Calculated properties

Formula & Symmetry & Case & Functional & Remark & Result \\
\hline
AlAs & - & interstitial H atom (H$_{\mathrm{i}}$), net charge +1 e & r2SCAN & - & distance between H and its nearest As neighbour 1.54 Å; distance between H and its nearest Al neighbour 1.83 Å; H–Al distance to the 2nd nearest Al atom 3.16 Å; H–Al distance (3rd to 4th nearest Al atoms) 3.18 Å; hydrogen–arsenic separation for the 2nd to 3rd closest neighbouring arsenic atoms 3.22 Å; distance between H and its 4th closest As neighbour 3.24 Å \\
cubic BAs & F-43m & interstitial H, charge -1 & PBEsol & from a small supercell, whose images affect the defect strongly & interatomic distance r between H and its 4th–6th closest As atoms 2.51 Å; H–As stretching force constant for the 4th to 6th nearest As atoms 0.7 eV/Å² \\